Simulation summary

silver monoiodide (space group F-43m) by r²SCAN → maximum thickness-extensional electromechanical coupling coefficient k_t² 2.3 %, highest effective piezoelectric coefficient d33 along any direction 15.2 pC/N, maximum longitudinal piezoelectric stress coefficient 0.23 C/m2, largest longitudinal piezoelectric voltage constant (g33,max) 239.4 mV m/N, hydrostatic piezoelectric charge coefficient 0.0 pC/N, orientation-optimized shear piezoelectric coefficient 26.3 pC/N
Ca2MgPN (space group Ima2) by r²SCAN → maximum thickness-extensional electromechanical coupling coefficient k_t² 2.4 %, highest effective piezoelectric coefficient d33 along any direction 6.8 pC/N, maximum longitudinal piezoelectric stress coefficient 0.86 C/m2, largest longitudinal piezoelectric voltage constant (g33,max) 29.1 mV m/N, hydrostatic piezoelectric charge coefficient 5.2 pC/N, orientation-optimized shear piezoelectric coefficient 7.4 pC/N
CaMg2GaN3 (space group Cm) by r²SCAN → maximum thickness-extensional electromechanical coupling coefficient k_t² 6.9 %, highest effective piezoelectric coefficient d33 along any direction 9.0 pC/N, maximum longitudinal piezoelectric stress coefficient 1.39 C/m2, largest longitudinal piezoelectric voltage constant (g33,max) 61.8 mV m/N, hydrostatic piezoelectric charge coefficient 14.9 pC/N, orientation-optimized shear piezoelectric coefficient 17.9 pC/N
YBiO2Se (space group I4mm) by r²SCAN → maximum thickness-extensional electromechanical coupling coefficient k_t² 3.1 %, highest effective piezoelectric coefficient d33 along any direction 25.7 pC/N, maximum longitudinal piezoelectric stress coefficient 1.04 C/m2, largest longitudinal piezoelectric voltage constant (g33,max) 68.2 mV m/N, hydrostatic piezoelectric charge coefficient 2.7 pC/N, orientation-optimized shear piezoelectric coefficient 64.8 pC/N
Ca2MgAsN (space group Ima2) by r²SCAN → maximum thickness-extensional electromechanical coupling coefficient k_t² 5.5 %, highest effective piezoelectric coefficient d33 along any direction 11.5 pC/N, maximum longitudinal piezoelectric stress coefficient 1.34 C/m2, largest longitudinal piezoelectric voltage constant (g33,max) 44.4 mV m/N, hydrostatic piezoelectric charge coefficient 8.1 pC/N, orientation-optimized shear piezoelectric coefficient 10.2 pC/N